Computed values

Calculations on the reaction CH3N* → CH3* + N* on Ru(0001) with non-spin-polarized r²SCAN+rVV10//rev-vdW-DF2 (remark: the same calculation in rev-vdW-DF2 missed its lab check; these minima needn't be the lowest) yield a forward reaction barrier relative to the local minimum directly before the TS of 1.456 eV and a reverse activation barrier from the local minimum immediately after the transition state of 1.769 eV. With PBEsol (partly with r²SCAN force constants) + T-matrix and Boltzmann transport, we obtain for a Te substitutional on As in cubic gallium monoarsenide (defects of charge +1 at 1 × 10²⁰ cm⁻³, no scattering by free electrons or holes) (remark: the same calculation in r2SCAN missed its lab check on dopants that give free carriers; the defect's scattering is probably a little low) a relative decrease in lattice thermal conductivity κ_L at 300 K of 24 % and an extra thermal resistivity at T = 300 K of 8.9 m K/kW. With harmonic transition-state theory on RPBE//rev-vdW-DF2, we obtain for the reaction Rh(acac)(cod)* → Rh(CH3C(O)CHC(CH2)O)(cod)* + H* on Rh(111) precovered with 5.7 NH per nm² (1.57 nm² cell, acac: acetylacetonate, cod: 1,5-cyclooctadiene) (remark: any barrier to entering the layer is left out; may be too fast, as any rise to the separated fragments isn't counted) a log10 of the reactive uptake coefficient at 300 °C, excluding site blocking by the layer of -39.1. Calculations on gaseous Zn(OSiMe3)⁺ (singlet, rearranged, cation of: (trimethylsiloxo)zinc) with ωB97X-D3(BJ) yield a zinc–oxygen distance of 1.835 Å.